## Zn3Mg12GeSe16 (No. 217), (110) slab
r2SCAN results
surface energy: 0.43 J/m2

## Cu2La2Te3Se (No. 4)
r2SCAN+rVV10 results
density: 6.85 g/cm³
energy above competing phases: 44 meV/atom
cohesive energy: 4.65 eV/atom

## Al2Re3B (No. 213), (221) slab
r2SCAN results
remark: perhaps lowered by a distortion
surface energy: 2.00 J/m2

## AuRb5Se2 (No. 140)
r2SCAN+rVV10 results
magnetic moment: 0.00 μB/atom

## In15Y15CaSiO48 (No. 1)
HSE06 results
formation energy: -2.63 eV/atom

## Ga2Y (No. 141)
r2SCAN results
shear modulus: 56 GPa
Young's modulus: 138 GPa

## TiTa3S6 (P6322)
HSE06 results
calculated least direct gap: 0.22 eV

## W26C27 (No. 187)
r2SCAN results
formation energy: -0.06 eV/atom

## ScSCl (Pmmn), Zn on Sc's site
r2SCAN+rVV10, against HSE06's band edges results
defect's donor level, below the conduction-band bottom: 2.37 eV
defect's acceptor level, above the valence-band top: 0.70 eV
defect's deepest level, from the nearer band edge: 0.70 eV

## Nb4Tl2O11 (No. 11)
r2SCAN results
density: 5.61 g/cm³
energy above competing phases: 17 meV/atom
cohesive energy: 6.15 eV/atom

## TaErCa2O6 (No. 7)
r2SCAN results
formation energy: -3.48 eV/atom

## CuNiY2C2 (No. 139), face: (0 0 1)
PBEsol, with faces that a learned potential relaxed and DFT didn't results
formation energy of a 5 nm particle, from slabs that a learned potential relaxed and DFT didn't: -0.009 eV per atom

## MoNi3 (Pmmn)
r2SCAN results
bulk modulus: 256 GPa

## Sr4MgSiTe2Se (P4/nmm), neutral Se vacancy
r2SCAN+rVV10 results
change of the net moment by a vacancy: 0.00 μB

## ZrHfCa3O7 (No. 4)
G0W0 from r2SCAN (with r2SCAN's spin-orbit coupling added) results
calculated least direct gap by G0W0 with spin-orbit coupling: 6.73 eV
calculated excess of the least direct gap over the band gap by G0W0 with spin-orbit coupling: 0.08 eV

## Ga2NiCa (No. 63)
r2SCAN results
bulk modulus: 67 GPa

## HfGa2Se2S2 (No. 164)
r2SCAN results
formation energy: -1.16 eV/atom

## Ga4Sb3S4 (No. 149)
r2SCAN+D4 results
formation energy: -0.53 eV/atom

## CuAsTe (No. 62)
r2SCAN+rVV10 results
volume: 24.3 Å³/atom

## KHf2N3 (I4/mmm)
r2SCAN results
magnetic moment: 0.00 μB/atom

## HgOS (No. 4), (100) slab
band alignment in G0W0 (on r2SCAN's bands) results
remark: a learned potential puts a cut that couldn't be used 0.21 J/m² lower; the crystal distorts in a learned potential
ionisation energy by G0W0 at the most stable face: 7.43 eV
electron affinity by G0W0: 5.24 eV

## IrPt7Si2 (Pmm2), (001) surface
r2SCAN results
surface energy: 1.67 J/m2

## GaBeZn2NaSe5 (No. 19)
r2SCAN results
volume: 21.7 Å³/atom

## AlCu2Ca2 (No. 71), (100) slab
r2SCAN results
surface energy: 0.77 J/m2

## FeZnMg30O32 (No. 123)
r2SCAN+U results
remark: the magnetic order is undecided
magnetic moment: 0.06 μB/atom

## Cs2SH2Se (No. 6)
HSE06 results
calculated band gap: 3.97 eV

## GeSi2O6 (No. 5)
r2SCAN+rVV10, averaged at 300 K results
mean hole mass: 6.09 mₑ

## ZnSi2N2 (Pbca)
r2SCANh results
volume: 15.5 Å³/atom

## Cr8Sr5KP8 (No. 38)
r2SCAN+rVV10 results
shear modulus: 22 GPa
Young's modulus: 53 GPa

## Ir6LaCs7O21 (No. 194)
PBEsol results
bulk modulus: 60 GPa

## In2CuNaS4 (No. 121)
PBEsol results
bulk modulus: 56 GPa

## Cs2AuN3 (P4/mbm)
r2SCAN+rVV10 results
shear modulus: 9 GPa
Young's modulus: 24 GPa